Sc3SeS2 [Immm], (001) surface, 22.2 Å film by hybrid DFT (HSE06) => average DOS within approximately ±0.2 eV of the Fermi level 0.498 states/eV per atom
Ti3Ir2NiIn2Al [Amm2] by hybrid DFT (HSE06) => average DOS within approximately ±0.2 eV of the Fermi level 0.113 states/eV per atom
UHg2 [P6/mmm], (11-20) surface, 5.1 Å film by DFT (r2SCAN) => average DOS within approximately ±0.2 eV of the Fermi level 0.826 states/eV per atom, spin polarization around the Fermi energy 9.86 %, largest single-site spin moment (m_max) 3.152 μB
WPtNi [I4mm] by vdW-DF-cx => average DOS within approximately ±0.2 eV of the Fermi level 0.868 states/eV per atom, mean magnitude of the group velocity on the Fermi surface 3.831 10⁵ m/s
CaAuAs [P-6m2], (11-20) surface, 6.5 Å film by DFT (PBEsol) (remark: doubtful: the k-mesh, or the interpolation on it, may be too coarse) => average DOS within approximately ±0.2 eV of the Fermi level 0.292 states/eV per atom
ZrW4Mo5 [P4/mmm], (101) surface, 9.3 Å film by rev-vdW-DF2 => average DOS within approximately ±0.2 eV of the Fermi level 0.900 states/eV per atom
BaSr2Au6, film with its surfaces parallel to the (10-10) planes, about 7 Å thick ({11-20} on the underlying hexagonal axes), with Ag for the outermost Au by hybrid DFT (HSE06) => average DOS within approximately ±0.2 eV of the Fermi level 0.251 states/eV per atom
Hf3Rh2NiGa3 [P-62m], (10-10) surface, 12.3 Å film by DFT (r2SCAN) => average DOS within approximately ±0.2 eV of the Fermi level 0.534 states/eV per atom